ReCoNi12Zn2 (P4/mmm) | r²SCAN | volumetric mass density 10.21 g/cm3 | E_hull (compound itself excluded from the hull) 20 meV atom⁻¹ | cohesion energy 4.50 eV atom⁻¹ | DOS at the Fermi level 0.59 per eV per atom
SrTi2O5 (Pbam, no. 55) | r²SCAN | volumetric mass density 4.37 g/cm3 | cohesion energy 6.57 eV atom⁻¹
LiEu2YS4 (Pnma) | r²SCAN | volumetric mass density 4.63 g/cm3 | E_hull (compound itself excluded from the hull) 37 meV atom⁻¹ | cohesion energy 4.99 eV atom⁻¹ | DOS at the Fermi level 0.17 per eV per atom
WO3 (P2/c, no. 13) | r²SCAN | volumetric mass density 4.48 g/cm3 | E_hull (compound itself excluded from the hull) 86 meV atom⁻¹ | cohesion energy 6.35 eV atom⁻¹ [expt.: WO3 (P21/c): cohesive energy 2439.8 kJ/mol (enthalpy of atomisation at 298.15 K); WO3 (α): density 7.29 g/cm³ (theoretical (fully dense) density)]
TiNi2Si2 (I4/mmm) | r²SCAN | volumetric mass density 5.78 g/cm3 | E_hull (compound itself excluded from the hull) 75 meV atom⁻¹ | cohesion energy 5.31 eV atom⁻¹ | DOS at the Fermi level 0.71 per eV per atom
CaIr2C (P4/mmm, no. 123) | r²SCAN | volumetric mass density 10.07 g/cm3 | cohesion energy 6.21 eV atom⁻¹ | DOS at the Fermi level 0.39 per eV per atom
TiF2 (Pnma, no. 62) | r²SCAN | volumetric mass density 3.41 g/cm3 | E_hull (compound itself excluded from the hull) 180 meV atom⁻¹ | cohesion energy 5.23 eV atom⁻¹ [expt.: TiF2 (phase not stated): density 3.79 g/cm³ (powder, 298 K)]
Ti3Pt2C2 (P-3m1, no. 164) | r²SCAN | volumetric mass density 10.47 g/cm3 | E_hull (compound itself excluded from the hull) 149 meV atom⁻¹ | cohesion energy 6.64 eV atom⁻¹ | DOS at the Fermi level 0.39 per eV per atom
Li4Ag9Te2 (P-3) | r²SCAN | volumetric mass density 6.76 g/cm3 | E_hull (compound itself excluded from the hull) 163 meV atom⁻¹ | cohesion energy 2.76 eV atom⁻¹ | DOS at the Fermi level 0.22 per eV per atom
Pb6YTe7 (R-3, no. 148) | r2SCAN+rVV10 | volumetric mass density 7.74 g/cm3 | E_hull (compound itself excluded from the hull) 58 meV atom⁻¹ | cohesion energy 3.50 eV atom⁻¹ | DOS at the Fermi level 0.51 per eV per atom
La9B3C6I5 (Pmmn) | r²SCAN | volumetric mass density 5.90 g/cm3 | E_hull (compound itself excluded from the hull) -12 meV atom⁻¹ | cohesion energy 5.56 eV atom⁻¹ | DOS at the Fermi level 0.43 per eV per atom
NiTe3 (C2/m) | r2SCAN+rVV10 | volumetric mass density 7.39 g/cm3 | E_hull (compound itself excluded from the hull) 53 meV atom⁻¹ | cohesion energy 3.24 eV atom⁻¹ | DOS at the Fermi level 0.49 per eV per atom
ZrBr3 (P63/mcm, no. 193) | r2SCAN+rVV10 | volumetric mass density 4.49 g/cm3 | E_hull (compound itself excluded from the hull) -25 meV atom⁻¹ [expt.: density 4.52 g/cm³ (hexagonal)]
CuHgBe2GaTe5 (C2221, no. 20) | r2SCAN+rVV10 | volumetric mass density 6.20 g/cm3 | E_hull (compound itself excluded from the hull) 32 meV atom⁻¹ | cohesion energy 3.12 eV atom⁻¹
K2BiCu4O8 (P2/c, no. 13) | r²SCAN | volumetric mass density 5.17 g/cm3 | E_hull (compound itself excluded from the hull) 52 meV atom⁻¹ | cohesion energy 3.82 eV atom⁻¹ | DOS at the Fermi level 0.11 per eV per atom
TaWAl3Si (C2221, no. 20) | r²SCAN | volumetric mass density 8.59 g/cm3 | cohesion energy 5.43 eV atom⁻¹ | DOS at the Fermi level 0.347 per eV per atom